Compound	Symmetry	Method	Result
C10H17N3O4	#4	r2SCAN+rVV10	hole effective mass along [010] 8.9 m_0; a-axis hole mass mh,a 12 m_0
Na2FePdO4	#10	HSE06	calculated min. direct gap 1.10 eV
Sc2Rh4ZnIn	#123	r2SCAN	shear modulus 74.8 GPa; Young's modulus (Y) 195 GPa; transverse contraction ratio 0.30; D_calc 9.09 g/cc; K 167 GPa; universal elastic anisotropy (AU) 0.08
Fr4Pb3F10	#139	r2SCAN	hull distance 1 meV atom⁻¹; D_calc 6.93 g/cc; formation energy per atom including spin-orbit coupling -2.622 eV/atom